DFT results

rhombohedral lithium metaniobate (space group No. 161), under biaxial strain of -1% in the (0001) plane | PBEsol | elastic strain energy 1.469 meV per atom | avg. in-plane stress (+ = tension) -2.284 GPa
ZrSn2S2Se4 (space group P3m1), -1.2% uniaxial strain along [0001] | rVV10 | elastic strain energy 0.388 meV per atom | uniaxial stress σ (positive in tension) -0.412 GPa
Mg2Si (space group Fm-3m), -1% uniaxial strain along [111] | WC | elastic strain energy 0.750 meV per atom | uniaxial stress σ (positive in tension) -1.100 GPa
rhombohedral GaAlSrB2O7 (space group No. 146), under biaxial strain of +3% in the (0001) plane | MACE-MPA-0 (machine-learned potential) | elastic strain energy 14.32 meV per atom | avg. in-plane stress (+ = tension) 5.163 GPa
rhombohedral Sr3V2O8 (strontium orthovanadate) (space group No. 166), under biaxial strain of +3% in the (10-10) plane, other dimensions fixed | r2SCAN+SOC | elastic strain energy 16.66 meV per atom | avg. in-plane stress (+ = tension) 5.748 GPa
Hg2Mg4SeTe5 (space group P3m1), -0.8% uniaxial strain along [11-20] | PBEsol | elastic strain energy 0.184 meV per atom | uniaxial stress σ (positive in tension) -0.241 GPa
rhombohedral ordered Cd0.2Zn0.8S0.6Te0.4 (space group No. 160), under biaxial strain of +1.5% in the (11-20) plane | Stillinger-Weber (force field) | elastic strain energy 4.765 meV per atom | avg. in-plane stress (+ = tension) 2.056 GPa
KSnFI2 (space group P21/m), -1.5% biaxial strain in the (001) plane | LDA | elastic strain energy 1.417 meV per atom | avg. in-plane stress (+ = tension) -0.529 GPa
trigonal Sn3Pb3S4Se2 (space group No. 156), under uniaxial strain of +2% in the [0001] direction, other dimensions fixed | PET-OMat-S (machine-learned potential) | elastic strain energy 1.840 meV per atom | uniaxial stress σ (positive in tension) 0.781 GPa
trigonal LaYO3 (lanthanum yttriate) (space group No. 156), under biaxial strain of -0.75% in the (0001) plane | r2SCAN | elastic strain energy 1.504 meV per atom | avg. in-plane stress (+ = tension) -2.021 GPa
tetragonal InAgAt4 (space group No. 82), under biaxial strain of +1.6% in the (001) plane, other dimensions fixed | PBEsol | elastic strain energy 1.022 meV per atom | avg. in-plane stress (+ = tension) 0.230 GPa
tetragonal YLiS2 (space group No. 141), under biaxial strain of +1.6% in the (001) plane, other dimensions fixed | LDA | elastic strain energy 5.939 meV per atom | avg. in-plane stress (+ = tension) 3.075 GPa
trigonal TiLi2N2 (space group No. 164), uniaxial strain ∥ [1-100]: +2.4% | rev-vdW-DF2 | elastic strain energy 5.116 meV per atom | uniaxial stress σ (positive in tension) 7.542 GPa
β-divanadium pentoxide, uniaxial strain ∥ [100]: +1.2% | LDA | elastic strain energy 0.805 meV per atom | uniaxial stress σ (positive in tension) 2.329 GPa
orthorhombic AuC2N3 (space group No. 63), under biaxial strain of +2.4% in the (001) plane | r2SCAN+D3(BJ) | elastic strain energy 1.616 meV per atom | avg. in-plane stress (+ = tension) 0.730 GPa
chalcopyrite AgGaS2 (space group I-42d), -4.5% biaxial strain in the (001) plane | MS0 | elastic strain energy 19.33 meV per atom | avg. in-plane stress (+ = tension) -3.566 GPa